Simulation summary

Within BEEF-vdW on rev-vdW-DF2 geometries, an ordered monolayer of the carboxylic acid C11H5F17O2 (R-COOH → RCOO* + ½ H2, R = 1H,1H,2H,2H-perfluorodecyl) on adsorbate-free Ir(111) surface (3.14 molecules per nm², 2 per cell) (remark: not checked against measurements; a thicker slab probably binds a little more strongly) is found to have a reaction energy per molecule (from the uncoated surface and the gas, negative if favourable) of -1.30 eV.

MgCp2 adsorbed on a free monolayer of h-BN (coverage 0.74 per nm², intact) was studied in HSE06-D3//r2SCAN+rVV10 (remark: not checked against measurements), where its adsorption energy (negative if bound) equals -0.44 eV.